Simulation summary

hexagonal NiSc2Se5 (P-6m2, No. 187)
functional: r²SCAN+rVV10
magnetic moment: 0.00 μB/atom

trigonal LaSbSiZn (P-3m1, No. 164)
functional: r²SCAN+rVV10
magnetic moment: 0.00 μB/atom

tetragonal B2Cr5 (I4/mcm, No. 140)
functional: r²SCAN
magnetic moment: 0.00 μB/atom

monoclinic S3Tm2 (C2/m, No. 12)
functional: r²SCAN
remark: 4f moments left out
magnetic moment: 0.00 μB/atom

cubic O4Ru (I-43m, No. 217)
functional: r²SCAN+rVV10
magnetic moment: 0.00 μB/atom

rhombohedral FeMo2Na3O9 (R3m, No. 160)
functional: r²SCAN+U
magnetic moment: 0.00 μB/atom

rhombohedral Mn4O12Tc3Ti (R3c, No. 161)
functional: r²SCAN+U
magnetic moment: 0.00 μB/atom

trigonal Al6CuFe2Pd3 (P-3m1, No. 164)
functional: r²SCAN
magnetic moment: 0.00 μB/atom

orthorhombic Mn2NiY2 (Cmce, No. 64)
functional: r²SCAN
magnetic moment: 1.25 μB/atom

triclinic Ag2RhSe5Si (P-1, No. 2)
functional: r²SCAN+rVV10
magnetic moment: 0.00 μB/atom

tetragonal AsCu3Te4 (I-42m, No. 121)
functional: r²SCAN+rVV10
magnetic moment: 0.00 μB/atom

tetragonal LaO2Zn (P4mm, No. 99)
functional: r²SCAN
magnetic moment: 0.00 μB/atom